Calculated properties

Al2Au7Mg (I4/mmm) by PET-MAD-S 1.6 (machine-learned potential) => volume 18.2 A^3/atom
Mo2TiHf5C4N4 (C2) by DFT (r2SCAN) (remark: doubtful: the cells may differ in a second way, such as a distortion that only some of them made, so their differences needn't come from the stated change) => average DOS within approximately ±0.4 eV of the Fermi level 0.291 states/eV per atom
PdBiTe (P213), neutral H interstitial, 24-atom cell, from the pure elements by hybrid DFT (HSE06) (remark: doubtful: it includes the strain energy of another functional's geometry) => E_f 0.60 eV
Pd9MnCa2 (P4/mmm), neutral antisite calcium on the palladium sublattice (site 2 of 4), 24-atom cell, from the pure elements by MACE-MPA-0 (machine-learned potential) => E_f -0.35 eV
Cu6Y6Te2Se (P-62m) by DFT-LDA (remark: doubtful: it includes the strain energy of another functional's geometry) => energy of mixing ΔE_mix (reference states: Y2Cu2Te and Y2Cu2Se, both in space group P-6m2) 7.268 meV/atom
Rb2AsSnH (P21/m) by PET-OMat-S (machine-learned potential) => G_Hill 7.58 GPa, E_Hill 19.72 GPa, highest phonon frequency at q = 0 for the cell used in the calculation 1316 cm⁻¹, Hill-averaged Poisson ratio 0.301, polycrystalline longitudinal sound velocity 2.683 km/s, vt (polycrystal) 1.433 km/s
GaPtMg2O6 (R3), silicon on the gallium site, 1 in 4 by r2SCAN+D3(BJ) => average DOS within approximately ±0.4 eV of the Fermi level 0.378 states/eV per atom
CuScOS (P4/nmm) by DFT-LDA (remark: doubtful) => electron band mass 0.44 m_0
MoTiC (R3m), boron on the carbon site (site 2 of 2), 1 in 8 by DFT (r2SCAN) => average DOS within approximately ±0.4 eV of the Fermi level 0.711 states/eV per atom
ordered Hf0.25Zr0.75Se2 (R-3m), neutral native zirconium interstitial, 24-atom cell by r2SCAN+D3(BJ) => maximum host-atom displacement 0.108 Å
SrMg4Pd2 (P42/mnm), Ni substituting for Pd, 1 in 8 by DFT (r2SCAN) => substitutional energy 1.60 eV
Mn2Ni3Ge (R-3m) by DFT (PBEsol) => average DOS within approximately ±0.4 eV of the Fermi level 0.687 states/eV per atom, spin polarisation of the electronic states near the Fermi level -20.78 %, largest atomic spin magnetic moment 3.586 μB
Al5InP6 (C222), neutral phosphorus-site vacancy (next to 4 Al), 24-atom cell by DFT (r2SCAN) => average outward displacement of the defect's nearest neighbors -0.127 Å, maximum host-atom displacement 0.395 Å
ZnYPS, nanosheet by HISS => electron affinity (EA) 4.93 eV
Hf2Cu2GeSiBiSb (I212121) by DFT (PBEsol) => average DOS within approximately ±0.4 eV of the Fermi level 0.268 states/eV per atom, energy of mixing ΔE_mix (reference states: Hf2Cu2GeSiSb2 and Hf2Cu2GeSiBi2, both in space group P-4m2) 3.585 meV/atom
Rh5Mg4Ge (P4/mmm), (110) slab, 8.6 Å film by r2SCAN+D3(BJ)-ATM+SOC => calculated VBM–CBM gap 0.00 eV
CdIn2O4 (I41/amd), Ni substituting for Cd, 1 in 4 by DFT (r2SCAN) => cell parameter a 6.474 Å, unit cell dimension c 9.085 Å, average bond length at the dopant site (4 nearest neighbors) 2.030 Å, relative change in mean atomic volume -2.235 %
NiNbTa (Fmmm) by PET-OMat-S (machine-learned potential) => lowest zone-center optical phonon frequency (negative if imaginary) 102.7 cm⁻¹
Ti2ZnAl (P4/mmm), (110) surface, 5.9 Å film by DFT (r2SCAN) => work function 3.89 eV
Ag3Sc2AlO6 (C2/m) by r2SCAN+rVV10 (remark: doubtful: it includes the strain energy of another functional's geometry) => energy of mixing ΔE_mix (reference states: AgAlO2 and AgScO2, both in space group R-3m) 27.22 meV/atom
Sn2Ga19P15Sb6 (Cm), middle pair by DFT (r2SCAN) => cell parameter a 6.894 Å, unit cell dimension b 12.04 Å, unit cell dimension c 23.42 Å, shortest Sn···Sn pair distance d_min 3.713 Å
Mn2CuGe2 (P2/c), arsenic on the germanium site (6-fold site), 1 in 12 by DFT-LDA (remark: doubtful: it includes the strain energy of another functional's geometry) => substitutional energy -0.08 eV
VCs2F4 (I4/mmm), (100) slab, 10.6 Å film by DFT (PBEsol) (remark: not the ground state) => γ_surf 0.38 J m⁻²
Al2Pt5Y (I4/mmm), (100) slab, 10.2 Å film by DFT (r2SCAN) => γ_surf 1.83 J m⁻²